DFT results

Within r2SCAN+rVV10 shifted to the HSE06 gap, rhombohedral LiNa2SbCl6 (R3) is found to have a n∞ of 1.90, an electronic part of the relative permittivity (εel) of 3.62, a 589 nm refractive index of 1.97, a Δn (long-wavelength limit) of 0.001, a double refraction for 589 nm light of 0.003 and an Abbe no. of 17.